EtCpH adsorbed on Si-terminated NiSi2(111) precovered with 13.0 Si per nm², 1.15 nm² cell, EtCpH: 1-ethylcyclopentadiene by rev-vdW-DF2 (remark: the surface itself rearranges) -> d_min(C–Si), adsorbate C to surface Si 1.95 Å, longest intra-adsorbate C-C bond length 1.56 Å